When Zn8S3SeTe4 (P3m1) is calculated with EV93, the electron effective mass m* is 0.19 m_e.
When CsMgAgS2 (Cmme) is calculated with AM05, the electron effective mass m* is 0.43 m_e.
When Cs2AuH5 (I4mm) is calculated with GGA-PBEsol, the electron effective mass m* is 0.75 m_e.
When Ag2CdGeTe4 (I-4) is calculated with HSE06 hybrid DFT, the electron effective mass m* is 0.09 m_e.
We ran DFT-LDA on Au3TaS4 (P-43m) and found that its electron effective mass m* is 0.21 m_e.
We ran GGA-PBEsol on Cs2KAu3Br6 (C2/m) and found that its electron effective mass m* is 0.60 m_e.
We ran r2SCAN meta-GGA on B4P2AsSb (P3m1) and found that its electron effective mass m* is 0.34 m_e.
We ran GGA-PBEsol on Ag2Al2STe2Se (C2) and found that its electron effective mass m* is 0.15 m_e.